DFT results

Calculations on Te substituting for Sb in LaZnSbS (R-3m) (1 in 8) with WC (remark: doubtful: it includes the strain energy of another functional's geometry) yield a substitution energy of -0.38 eV.
Calculations on the $\mathrm{Hf_{Nb}}$ defect (site 3 of 3) in TaNb$_{5}$Mo$_{6}$ (C2/m, no. 12) (site fraction 1/10) with r2SCAN yield a substitution energy of 0.38 eV.
Calculations on the $\mathrm{Co_{Fe}}$ defect (14-fold site) in NbV$_{4}$Fe$_{5}$ (P4/mmm, no. 123) (site fraction 1/20) with r2SCAN (remark: doubtful) yield a substitution energy of 0.14 eV.
Calculations on the $\mathrm{Ba_{Rb}}$ defect in Rb$_{2}$NiF$_{5}$ (P4/mmm, no. 123) (site fraction 1/8) with r2SCAN+rVV10 yield a substitution energy of -4.13 eV.